## CaScTiPt₂ (#119)
r²SCAN results
distance between the nearest scandium and platinum atoms: 2.62 angstrom
distance between the nearest titanium and platinum atoms: 2.62 angstrom
distance between the nearest calcium and platinum atoms: 3.38 angstrom

## Y₂CoNi₂ (#71)
r²SCAN results
distance between the nearest cobalt and nickel atoms: 2.40 angstrom
distance between the nearest yttrium and nickel atoms: 2.90 angstrom

## La₄Zn₂N (#12)
r²SCAN results
distance between the nearest lanthanum and nitrogen atoms: 2.53 angstrom
d_NN(Zn–Zn): 2.79 angstrom

## BTe₃O₃F₁₅ (#176)
r2SCAN+rVV10 results
distance between the nearest boron and oxygen atoms: 1.37 angstrom
distance between the nearest tellurium and fluorine atoms: 1.84 angstrom

## ordered Sc₃In₀.₅Al₁.₅ (#11)
r²SCAN results
distance between the nearest scandium and aluminum atoms: 2.86 angstrom
distance between the nearest scandium and indium atoms: 2.91 angstrom
d_NN(Sc–Sc): 2.97 angstrom

## Li₃FeAl₂O₆ (#12)
r2SCAN+U results
distance between the nearest aluminum and oxygen atoms: 1.92 angstrom
distance between the nearest iron and oxygen atoms: 2.01 angstrom
distance between the nearest lithium and oxygen atoms: 2.05 angstrom

## IrCuAl2 (Cmme)
r²SCAN results
d_NN(Al–Al): 2.54 angstrom
distance between the nearest copper and aluminum atoms: 2.54 angstrom
d_NN(Cu–Cu): 2.54 angstrom
distance between the nearest iridium and aluminum atoms: 2.56 angstrom

## Ta₂FePt₆ (#12)
r²SCAN results
distance between the nearest tantalum and platinum atoms: 2.66 angstrom
d_NN(Pt–Pt): 2.67 angstrom
distance between the nearest iron and platinum atoms: 2.70 angstrom

## La₂NF (#166)
r²SCAN results
distance between the nearest lanthanum and nitrogen atoms: 2.53 angstrom
distance between the nearest lanthanum and fluorine atoms: 2.75 angstrom

## MnBO₃ (#2)
r2SCAN+U results
distance between the nearest boron and oxygen atoms: 1.37 angstrom
distance between the nearest manganese and oxygen atoms: 1.91 angstrom

## Au₅Al (#12)
r²SCAN results
distance between the nearest gold and aluminum atoms: 2.61 angstrom
d_NN(Au–Au): 2.82 angstrom

## Ac(OH)₂Br (#11)
r²SCAN results
distance between the nearest oxygen and hydrogen atoms: 0.97 angstrom
distance between the nearest actinium and oxygen atoms: 2.54 angstrom
distance between the nearest hydrogen and bromine atoms: 2.77 angstrom

## Eu₃Ga₈ (#71)
r²SCAN results
d_NN(Ga–Ga): 2.45 angstrom
distance between the nearest europium and gallium atoms: 3.27 angstrom

## La2Pd5Zn12 (R-3m)
r²SCAN results
distance between the nearest palladium and zinc atoms: 2.56 angstrom
d_NN(Pd–Pd): 2.75 angstrom
distance between the nearest lanthanum and palladium atoms: 2.97 angstrom

## La₄RhCu₃ (#25)
r²SCAN results
d_NN(Cu–Cu): 2.65 angstrom
distance between the nearest lanthanum and rhodium atoms: 2.79 angstrom
distance between the nearest rhodium and copper atoms: 2.82 angstrom
distance between the nearest lanthanum and copper atoms: 2.98 angstrom

## BiNiF6 (P312)
r2SCAN+U results
distance between the nearest nickel and fluorine atoms: 1.97 angstrom
distance between the nearest bismuth and fluorine atoms: 2.16 angstrom